Computed values

With ωB97M-V//ωB97X-D3(BJ), we obtain for the reactant complex of the gas-phase protolysis Pt(CH3)2CpF + HF → Pt(CH3)CpF2 + CH4 (S = 0) (remark: not checked against measurements) a H − H(separated reactants) at 298 K of -65.2 kJ mol⁻¹. Calculations on CdI$_{2}$-type ZnBr$_{2}$ on ZrSe$_{2}$ in antiparallel AbC AcB stacking (sites labeled bottom to top, uppercase for anions and lowercase for cations, strained to the same lattice parameter) with HSE06 on r2SCAN+rVV10 geometries (remark: not checked against measurements) yield a calculated band gap E$_{g}$ of 1.10 eV. With r2SCAN ΔSCF on r2SCAN+rVV10 geometries, we obtain for an F atom (in F5W; bonded to W) of the adsorbed product of the step O-H* + WF6 → O-WF5* + HF on Ge(100)-(2×1) with one OH and one H coadsorbed on each dimer in a non-alternating arrangement along the row (surface coverage 0.78 nm⁻²) (remark: not checked against measurements; the product may have lower forms) a F 1s binding-energy shift excluding final-state relaxation, relative to F bound to W in gaseous WF$_{6}$ of -1.84 eV. Calculations on an ordered monolayer of the thiol C6H5F9S (R-SH → RS* + ½ H2, R = 1H,1H,2H,2H-perfluorohexyl) on clean tantalum (110) surface (surface density 3.72 molecules per nm², 2 in each cell) with r2SCAN+rVV10 on rev-vdW-DF2 geometries (remark: this kind of calculation missed its lab check; such changes were mostly too negative) yield a ΔΦ of -0.62 eV. Calculations on the reaction [CH3][N]1[Si]2[N]([CH3])[C]12[CH3]* → cyclo[C(CH3)(NCH3)N(CH3)Si]* on Ni/Si-terminated NiSi(010) (axes b < a < c) with rev-vdW-DF2 (remark: this method missed its lab check; further bonds break past the saddle) yield a forward activation barrier from the adsorbed reactant of 0.31 eV. With harmonic transition-state theory on RPBE//rev-vdW-DF2, we obtain for the reaction MoO2I2* → MoO2I* + I* on Mo(110) precovered with 14.3 Zn per nm² (1.12 nm² cell) (remark: an adsorbed state may be short-lived; it may split as it lands; may be too fast, as any rise to the separated fragments isn't counted) a log10 k$_{fwd}$ (s⁻¹) at 200 °C of 12.6, a log10 k$_{fwd}$ (s⁻¹) at 300 °C of 12.6 and a log10 k$_{fwd}$ (s⁻¹) at 400 °C of 12.5. With r²SCAN, we obtain for migration of the osmium interstitial in vanadium aluminium carbide (V$_{2}$AlC) (#194) a m_Os at the TS of 0 μ_B, a defect relaxation volume in the saddle-point configuration of 19.6 Å³, a closest Os-Al contact in the saddle-point configuration of 2.21 Å and a closest Os-V contact in the saddle-point configuration of 2.56 Å. Calculations on an O atom (bonded to 1 In and 3 Zn; 3.91 Å from the defect) at interstitial H (charge -1; as a hydroxyl; nearest metals Zn at 2.4 Å, Zn at 2.5 Å, Zn at 2.6 Å, Zn at 2.7 Å and In at 2.8 Å) in amorphous In-Ga-Zn oxide (In:Ga:Zn = 1:1:2) with r²SCAN (remark: not checked against measurements; a learned potential made the glass; it may ionize in a larger cell; metals trap two of the electrons, and in HSE06 such forms are almost never as stable as charge +1; without the cell's charged background, about 0.2 eV higher per unit of positive charge; with the core hole its sign may differ) yield an O 1s binding energy shift without final-state effects, relative to the O average in the defect-free film of -0.26 eV and an initial-state oxygen 1s core-electron binding energy minus that of the same atom without the defect of 0.02 eV. With HSE, we obtain for the V_Ga-H complex near the interface of coherently strained Al$_{0.25}$Ga$_{0.75}$N on GaN(0001) (4.2 Å into the Al0.25Ga0.75N from interface 1, the Ga face, (0001), of GaN against Al0.25Ga0.75N) (remark: one site in one model; the defect moves or rebonds away from this site) a spin-only total magnetic moment of the supercell, charge state +4 of 0.00 μ_B, a shortest bond distance from the H atom, to a neighbouring N, charge state +4 of 1.015 Å and an atomic charge of H in the intrinsic atomic orbital basis, charge state +4 of 0.28 e. With r²SCAN, we obtain for the (Sc$_{Hf}$ + N$_{O}$) complex in hafnium(IV) oxide (HfO$_{2}$) (#29) (charge +1, at a 3-fold site of O, C1 symmetry, atom: the defect's N, with 1 O, 1 Sc and 1 Hf as neighbours) a maximum eigenvalue of the atom's 3×3 on-site Hessian block (all other atoms frozen) of 27.8 eV/Å², a middle eigenvalue of the on-site force-constant matrix with all other atoms held fixed of 20.7 eV/Å² and a smallest eigenvalue of the on-site force-constant matrix with all other atoms held fixed of 5.79 eV/Å². Calculations on a surface O atom (bonded to H, and to Si of the adsorbate; accepting an H bond from O, donating an H bond to Cl; 0.9 Å above the adsorbate-free surface's top heavy atom) beside reacted SiMe3Cl (split into C3H10OSi (with OH from the slab, with no bond to the surface) and Cl (on Zn)) on hydroxylated w-ZnO(10$\bar{1}$0), 3.0 OH_t + 3.0 OH_b + 3.0 H$_{2}$O per nm² (surface coverage 0.75 nm⁻²) with r2SCAN ΔSCF on r2SCAN+rVV10 geometries (remark: its lab check passed, but had no case like this; other products may be lower) yield a BE(O 1s) relative to E$_{vac}$ of the surface prior to adsorption (single-line experimental calibration) of 536.87 eV, a ΔBE(O 1s) vs. the substrate peak of 1.91 eV, an initial-state contribution to the O 1s core-level shift relative to the substrate peak of 0.19 eV and a final-state contribution to the O 1s core-level shift relative to the substrate peak of 1.72 eV. Calculations on the metal atom (of those within 4 Å) whose 1s level changes most at interstitial H (charge +1) in amorphous indium gallium oxide with an atomic In:Ga ratio of 3:1 with r²SCAN (remark: such values missed their lab check; a learned potential made the glass; some sites aren't minima in HSE06; some sites include a lasting rearrangement of the glass) yield an average magnitude of C_Q(⁷¹Ga) over 8 such Ga sites of 18.5 MHz, a minimum absolute ⁷¹Ga quadrupolar coupling constant C_Q among 8 sites where that atom is Ga of 12.9 MHz, an absolute ⁷¹Ga C_Q (highest of 8 sites where that metal is Ga) of 26.2 MHz, a std. dev. (1σ) of abs(C_Q) for ⁷¹Ga over 8 sites where the atom is Ga of 4.6 MHz, an average absolute C_Q of ⁷¹Ga, 4 sites with 4 O neighbours of 20.8 MHz and an average absolute C_Q of ⁷¹Ga, 3 sites with 5 O neighbours of 16.4 MHz.